Computed values

At the WC level, orthorhombic magnesium germanium nitride(100) (film thickness 13.7 Å) shows an ionization energy of 4.6 eV. When SnO (P4/nmm) is measured, the ionisation energy is 4.65 eV (film, p-type, measured in air, photoelectron spectroscopy in air). According to r2SCAN+D3(BJ), a sheet of α-SnO (P4/nmm) (2 layers) has an ionization energy of 4.7 eV. At the HSE06@PBE level, the (100) surface of CdZnO2 (Pmn21) (6.8 Å film) shows an ionization energy of 7.2 eV. At the DFT-PBEsol level, the (110) surface plane of Ba2YNbO6 (BYNO) (Fm-3m, No. 225) (film thickness 9.0 Å) shows an ionization energy of 5.4 eV. According to rVV10, an ultrathin sheet of InSbSe3 (R3m, No. 160) (1 monolayer) (remark: doubtful) has an ionization energy of 5.6 eV. At the DFT-HSE06 level, GaAlNP(11-20) (P3m1, No. 156) (film thickness 7.0 Å) shows an ionization energy of 5.8 eV. At the DFT-PBEsol level, YScAlN3(11-20) (P3m1, No. 156) (film thickness 9.5 Å) shows an ionization energy of 3.2 eV. At the r2SCAN+D3(BJ) level, a sheet of Cu2WS4 (P-42m) (1 layer) shows an ionization energy of 5.9 eV. According to DFT (LDA), Ge6SiC(11-20) (P3m1, No. 156) (film thickness 3.8 Å) has an ionization energy of 4.6 eV. According to DFT-PBE, Sc2CSe(11-20) (R-3m, No. 166) (film thickness 5.3 Å) has an ionization energy of 3.6 eV. At the WC level, 2H-aluminum phosphide(11-20) (film thickness 11.6 Å) shows an ionization energy of 5.8 eV. In experiments on CuI (F-43m), the ionisation energy is 6 eV (photoemission threshold). At the PBEsol+D3(BJ) level, an ultrathin sheet of CuI (copper(I) iodide) (P3m1, No. 156) (3L) shows an ionization energy of 4.7 eV. According to PBE+D3, Al4BiAs2Sb(11-20) (R3m, No. 160) (film thickness 10.7 Å) has an ionization energy of 4.5 eV. At the HSE06@PBE level, ordered Ga0.75Al0.25N(010) (Cm, No. 8) (film thickness 8.0 Å) shows an ionization energy of 6.6 eV. At the DFT-PBE level, the (001) surface of MgSnO3 (C2/m) (6.0 Å film) shows an ionization energy of 6.8 eV. According to HSE06@PBE, the (010) surface of Tl3AsSe2S (Cm) (4.8 Å film) has an ionization energy of 5.0 eV.